{"compound": "LaY2AlO6", "space_group": "Cmc21, #36", "method": "DFT (PBE)", "remark": "doubtful: it includes the strain energy of another functional's geometry", "E_form [eV per atom]": -3.39}
{"compound": "Ti2V4TaNbSi8", "space_group": "Amm2, #38", "method": "PET-MAD-S 1.6 (machine-learned potential)", "remark": "doubtful: it relaxed to a cell whose proportions differ from the given one's by over 8%", "E_form [eV per atom]": -0.35}
{"compound": "BN", "space_group": "P-6m2, #187", "experiment": "BN (phase not stated): formation enthalpy = -254.4 kJ/mol (298 K)", "method": "r2SCAN+rVV10", "E_form [eV per atom]": -1.45}
{"compound": "KNa5Sb2O8", "space_group": "P2, #3", "method": "MACE-MPA-0+D3(BJ) (machine-learned potential)", "E_form [eV per atom]": -1.89}
{"compound": "Co2Pt3CuAl6", "space_group": "Pmm2, #25", "method": "DFT (PBE)", "remark": "doubtful: it includes the strain energy of another functional's geometry", "E_form [eV per atom]": -0.67}
{"compound": "ZnSnO3", "space_group": "C2/m, #12", "method": "DFT (PBEsol)", "remark": "doubtful: it includes the strain energy of another functional's geometry", "E_form [eV per atom]": -1.55}
{"compound": "Ca3GeO", "space_group": "Imma", "method": "MACE-MPA-0 (machine-learned potential)", "E_form [eV per atom]": -1.63}
{"compound": "B2Te5", "space_group": "I4/m", "method": "PET-OMAD-S+D3(BJ) (machine-learned potential)", "E_form [eV per atom]": 0.24}
{"compound": "MnFe2Ni", "space_group": "Pmmm, #47", "method": "DFT (PBE)", "remark": "doubtful", "E_form [eV per atom]": -0.01}
{"compound": "LuSc3Ga2Al2O12", "space_group": "R3, #146", "method": "DFT (PBEsol)", "remark": "doubtful: it includes the strain energy of another functional's geometry", "E_form [eV per atom]": -3.07}
{"compound": "Ag4Br3Cl", "space_group": "Pm-3m, #221", "method": "DFT (PBEsol)", "remark": "doubtful: it includes the strain energy of another functional's geometry", "E_form [eV per atom]": -0.37}
{"compound": "Sn3Se5S", "space_group": "R3, #146", "method": "PBE+D3(BJ)", "E_form [eV per atom]": -0.40}